First-principles data

GaB2AlN3As [Pm, monoclinic] | DFT-PBEsol | maximum zone-centre vibrational frequency of the computational cell: 928.2 cm⁻¹